PBEsol on HSE06 geometries gives Ge on Si's site next to a vacancy of Si in diamond cubic Si (Fd-3m) (charge -1, spin 3/2, about C3v symmetry, nucleus: Si with 4 Si at 2.36 to 2.37 Å, 2.36 Å from the atom with the most spin, mean of 6 alike) (remark: the ground state is unsure; the isotropic part lacks core polarization) a Si-29 contact hyperfine constant of -3.13 MHz and a ²⁹Si anisotropic HFCC A_aniso (A∥ = A_iso + 2A_aniso) of -1.33 MHz.
PBEsol on HSE06 geometries gives the phosphorus-oxygen pair (P_Si–O_C) in 4H-SiC (4H polytype, charge +2, spin 1/2, on the hexagonal site of C and the quasi-cubic site of Si, about Cs symmetry, nucleus: Si with 4 C at 1.87 to 1.91 Å, 2.91 Å from the atom with the most spin) (remark: the isotropic part lacks core polarization) a Si-29 contact hyperfine constant of -30.0 MHz and a ²⁹Si anisotropic HFCC A_aniso (A∥ = A_iso + 2A_aniso) of -3.68 MHz.